Calculated properties

1. a-InGaZnO₄ (cooling rate 270 K/ps), O atom (neighbours Zn at 1.89 Å (which has 4 O), Zn at 1.95 Å (5 O), In at 2.02 Å (5 O); 3.09 Å from the defect) at an O vacancy (charge +2; the missing O was bonded to 1 In, 1 Ga and 2 Zn; nearest metals In at 2.4 Å, Zn at 2.4 Å, Ga at 2.6 Å, Zn at 3.0 Å and Zn at 3.2 Å): r2SCAN with half a core hole (remark: such values missed their lab check; a learned potential made the glass) O K-edge absorption onset shift relative to the same atom without the defect -0.41 eV, E_centroid(with defect) − E_centroid(without defect) for the same atom's O K-edge absorption -0.25 eV
2. amorphous 1:3:2 indium-gallium-zinc oxide, O atom (neighbours Ga at 1.85 Å (which has 4 O), Ga at 1.88 Å (4 O), In at 2.12 Å (5 O); 3.12 Å from the defect) at an O vacancy (charge +2; the missing O was bonded to 1 In and 2 Ga; nearest metals Ga at 2.2 Å, In at 2.6 Å, Ga at 3.0 Å, Zn at 3.4 Å and In at 3.5 Å): r2SCAN with half a core hole (remark: such values missed their lab check; a learned potential made the glass; includes a lasting rearrangement of the glass) O K-edge absorption onset shift relative to the same atom without the defect 0.08 eV, E_centroid(with defect) − E_centroid(without defect) for the same atom's O K-edge absorption 0.12 eV
3. amorphous In-Ga-Zn oxide (In:Ga:Zn = 4:1:1), O atom (of a hydroxyl; neighbours In at 2.20 Å (which has 6 O), Zn at 2.23 Å (4 O), In at 2.33 Å (6 O); H at 0.974 Å; 0.97 Å from the defect) at interstitial H (charge +1; as a hydroxyl; nearest metals In at 2.6 Å, Zn at 2.6 Å, In at 2.7 Å, In at 2.8 Å and Ga at 3.2 Å): r2SCAN with half a core hole (remark: such values missed their lab check; a learned potential made the glass) O K-edge absorption onset shift relative to the same atom without the defect 2.12 eV, E_centroid(with defect) − E_centroid(without defect) for the same atom's O K-edge absorption 1.31 eV
4. amorphous In₂O₃, O atom (neighbours In at 2.08 Å (which has 5 O), In at 2.09 Å (6 O), In at 2.21 Å (5 O); 3.61 Å from the defect) at an O vacancy (charge 0; the missing O was bonded to 3 In; nearest metals In at 1.9 Å, In at 2.4 Å, In at 3.1 Å, In at 3.7 Å and In at 3.8 Å): r2SCAN with a full core hole (remark: such values missed their lab check; a learned potential made the glass; the structure isn't a minimum in HSE06; it may ionize in a larger cell; includes a lasting rearrangement of the glass) O K-edge absorption onset shift relative to the same atom without the defect 0.11 eV, E_centroid(with defect) − E_centroid(without defect) for the same atom's O K-edge absorption 0.15 eV
5. amorphous 4:2:3 indium-gallium-zinc oxide, O atom (of a hydroxyl; neighbours Zn at 2.09 Å (which has 5 O), In at 2.18 Å (6 O), In at 2.34 Å (6 O); H at 0.994 Å; 0.99 Å from the defect) at interstitial H (charge +1; as a hydroxyl; nearest metals Zn at 2.3 Å, In at 2.6 Å, In at 2.6 Å, Zn at 2.6 Å and In at 3.0 Å): LAK with a full core hole on r2SCAN geometries (remark: such values missed their lab check; a learned potential made the glass; the structure isn't a minimum in HSE06; includes a lasting rearrangement of the glass) O K-edge absorption onset shift relative to the same atom without the defect 1.77 eV, E_centroid(with defect) − E_centroid(without defect) for the same atom's O K-edge absorption 0.94 eV
6. amorphous 1:1:2 indium-gallium-zinc oxide, O atom (of a hydroxyl; neighbours Zn at 1.98 Å (which has 4 O), In at 2.19 Å (5 O), In at 2.53 Å (6 O); H at 0.970 Å; 0.97 Å from the defect) at interstitial H (charge +1; as a hydroxyl; nearest metals Zn at 2.3 Å, In at 2.6 Å, In at 2.8 Å, Ga at 2.8 Å and Zn at 3.3 Å): LAK with a full core hole on r2SCAN geometries (remark: such values missed their lab check; a learned potential made the glass) O K-edge absorption onset shift relative to the same atom without the defect 2.30 eV, E_centroid(with defect) − E_centroid(without defect) for the same atom's O K-edge absorption 0.81 eV
7. amorphous In-Ga-Zn oxide (In:Ga:Zn = 10:1:1), O atom (neighbours In at 2.13 Å (which has 5 O), In at 2.16 Å (5 O), In at 2.28 Å (6 O), In at 2.42 Å (5 O); 2.72 Å from the defect) at an O vacancy (charge 0; the missing O was bonded to 4 In; nearest metals In at 1.9 Å, In at 2.1 Å, In at 2.3 Å, In at 2.3 Å and In at 3.4 Å): r2SCAN with half a core hole (remark: such values missed their lab check; a learned potential made the glass) O K-edge absorption onset shift relative to the same atom without the defect -0.36 eV, E_centroid(with defect) − E_centroid(without defect) for the same atom's O K-edge absorption -0.11 eV
8. amorphous 2:1:1 indium-gallium-zinc oxide, O atom (of a hydroxyl; neighbours Zn at 1.97 Å (which has 4 O), Zn at 2.02 Å (4 O), In at 2.24 Å (6 O); H at 1.006 Å; 1.01 Å from the defect) at interstitial H (charge +1; as a hydroxyl; nearest metals Zn at 2.2 Å, Ga at 2.4 Å, Zn at 2.4 Å, In at 2.6 Å and In at 2.8 Å): LAK with a full core hole on r2SCAN geometries (remark: such values missed their lab check; a learned potential made the glass) O K-edge absorption onset shift relative to the same atom without the defect 2.26 eV, E_centroid(with defect) − E_centroid(without defect) for the same atom's O K-edge absorption 1.15 eV
9. amorphous 3:1:2 indium-gallium-zinc oxide, O atom (neighbours Ga at 1.83 Å (which has 4 O), Zn at 1.98 Å (4 O), In at 2.16 Å (5 O), In at 2.57 Å (5 O); 3.87 Å from the defect) at an O vacancy (charge +2; the missing O was bonded to 3 In and 1 Zn; nearest metals Zn at 1.9 Å, In at 2.3 Å, In at 2.4 Å, In at 2.6 Å and In at 3.4 Å): LAK with a full core hole on r2SCAN geometries (remark: such values missed their lab check; a learned potential made the glass; includes a lasting rearrangement of the glass) O K-edge absorption onset shift relative to the same atom without the defect -0.28 eV, E_centroid(with defect) − E_centroid(without defect) for the same atom's O K-edge absorption 0.07 eV
10. amorphous 1:3:6 indium-gallium-zinc oxide, O atom (of a hydroxyl; neighbours Ga at 1.99 Å (which has 4 O), Zn at 2.03 Å (4 O), Zn at 2.15 Å (4 O); H at 0.969 Å; 0.97 Å from the defect) at interstitial H (charge +1; as a hydroxyl; nearest metals Ga at 2.4 Å, Zn at 2.4 Å, Zn at 2.6 Å, Ga at 3.2 Å and Zn at 3.4 Å): LAK with a full core hole on r2SCAN geometries (remark: such values missed their lab check; a learned potential made the glass) O K-edge absorption onset shift relative to the same atom without the defect 1.36 eV, E_centroid(with defect) − E_centroid(without defect) for the same atom's O K-edge absorption 0.68 eV
11. amorphous 5:1:6 indium-gallium-zinc oxide, O atom (neighbours Ga at 1.87 Å (which has 4 O), Zn at 2.01 Å (4 O), In at 2.09 Å (5 O); 2.37 Å from the defect) at an O vacancy (charge +2; the missing O was bonded to 2 In and 1 Zn; nearest metals Zn at 2.1 Å, In at 2.4 Å, In at 2.4 Å, Zn at 3.0 Å and In at 3.3 Å): r2SCAN with a full core hole (remark: such values missed their lab check; a learned potential made the glass; includes a lasting rearrangement of the glass) O K-edge absorption onset shift relative to the same atom without the defect -0.47 eV, E_centroid(with defect) − E_centroid(without defect) for the same atom's O K-edge absorption -0.14 eV
12. amorphous 5:1:3 indium-gallium-zinc oxide, O atom (of a hydroxyl; neighbours Zn at 1.96 Å (which has 4 O), In at 2.20 Å (6 O), In at 2.63 Å (6 O); H at 0.997 Å; 1.0 Å from the defect) at interstitial H (charge +1; as a hydroxyl; nearest metals Zn at 2.4 Å, In at 2.5 Å, In at 2.8 Å, In at 3.0 Å and In at 3.1 Å): r2SCAN with half a core hole (remark: such values missed their lab check; a learned potential made the glass) O K-edge absorption onset shift relative to the same atom without the defect 1.95 eV, E_centroid(with defect) − E_centroid(without defect) for the same atom's O K-edge absorption 1.31 eV
13. amorphous In-Ga oxide (In:Ga = 1:1), O atom (of a hydroxyl; neighbours Ga at 1.93 Å (which has 5 O), In at 2.12 Å (5 O); H at 0.993 Å; 0.99 Å from the defect) at interstitial H (charge +1; as a hydroxyl; nearest metals Ga at 2.4 Å, In at 2.6 Å, In at 2.6 Å, In at 2.9 Å and In at 3.2 Å): r2SCAN with a full core hole (remark: such values missed their lab check; a learned potential made the glass) O K-edge absorption onset shift relative to the same atom without the defect 1.81 eV, E_centroid(with defect) − E_centroid(without defect) for the same atom's O K-edge absorption 1.03 eV
14. amorphous Ga₂O₃, O atom (neighbours Ga at 1.95 Å (which has 3 O), Ga at 1.97 Å (5 O), Ga at 2.00 Å (4 O), Ga at 2.10 Å (5 O); 2.22 Å from the defect) at an O vacancy (charge 0; the missing O was bonded to 3 Ga; nearest metals Ga at 1.6 Å, Ga at 1.6 Å, Ga at 1.9 Å, Ga at 3.4 Å and Ga at 3.5 Å): r2SCAN with a full core hole (remark: such values missed their lab check; a learned potential made the glass) O K-edge absorption onset shift relative to the same atom without the defect -0.94 eV, E_centroid(with defect) − E_centroid(without defect) for the same atom's O K-edge absorption -0.21 eV
15. amorphous 2:1:2 indium-gallium-zinc oxide, O atom (neighbours Ga at 1.78 Å (which has 4 O), Ga at 1.85 Å (4 O), In at 2.16 Å (6 O); 2.92 Å from the defect) at an O vacancy (charge +2; the missing O was bonded to 1 In and 2 Ga; nearest metals Ga at 2.6 Å, In at 2.7 Å, Ga at 2.8 Å, Zn at 3.3 Å and Ga at 3.3 Å): LAK with a full core hole on r2SCAN geometries (remark: such values missed their lab check; a learned potential made the glass) O K-edge absorption onset shift relative to the same atom without the defect -0.60 eV, E_centroid(with defect) − E_centroid(without defect) for the same atom's O K-edge absorption -0.17 eV
16. amorphous 3:1:1 indium-gallium-zinc oxide, O atom (of a hydroxyl; neighbours In at 2.28 Å (which has 6 O), In at 2.30 Å (6 O), In at 2.31 Å (6 O); H at 0.977 Å; 0.98 Å from the defect) at interstitial H (charge +1; as a hydroxyl; nearest metals In at 2.6 Å, Zn at 2.7 Å, In at 2.7 Å, Ga at 2.7 Å and In at 2.8 Å): r2SCAN with a full core hole (remark: such values missed their lab check; a learned potential made the glass) O K-edge absorption onset shift relative to the same atom without the defect 1.67 eV, E_centroid(with defect) − E_centroid(without defect) for the same atom's O K-edge absorption 0.73 eV